Computed values

At the PBE+D3(BJ) level, a nanosheet of Ga3H2P3 in R3m (2 layers) shows a thickness t measured between outermost atomic centres of 20.82 Å and an average interlayer spacing of 10.70 Å.